{"compound": "pseudomorphic Si0.5Ge0.5 on Si(001)", "system": "Ge atom (bonded to 3 Si at 2.41 to 2.46 Å; 3.5 Å from the defect's centre; 0.5 Å into the Si0.5Ge0.5 from the interface) at a Si vacancy (charge -2; 2.0 Å into the Si from the interface) in a stack", "method": "r2SCAN ΔSCF on HSE06 geometries", "remark": "atoms' shifts narrowly missed their lab check; one small model of the interface", "core-level Ge 2p binding-energy shift (relative to the mean line inside the Si0.5Ge0.5 without the defect) [eV]": -1.04}
{"compound": "4H-carborundum", "space_group": "No. 186", "system": "Ge–F defect pair (Ge_Si–F_i), 4H polytype, charge -1, on the Si site with 4 C at 1.88 to 1.89 Å, atom: Ge with 4 C at 1.96 to 1.98 Å, part of the defect", "method": "PBEsol ΔSCF on r2SCAN geometries", "remark": "such values missed their lab check", "core-level Ge 2p binding-energy shift (relative to Ge on Si's site at charge 0) [eV]": -0.42}
{"compound": "cubic yttrium sesquioxide", "system": "Ge–Zr defect pair (GeY–ZrY), charge -2, on the Y site with 6 O at 2.25 to 2.33 Å and the Y site with 6 O at 2.28 Å, atom: Ge with 2 O at 1.99 to 2.04 Å, part of the defect", "method": "PBEsol ΔSCF on r2SCAN geometries", "remark": "such values missed their lab check", "core-level Ge 2p binding-energy shift (relative to Ge on Y's site at charge +1) [eV]": -3.55}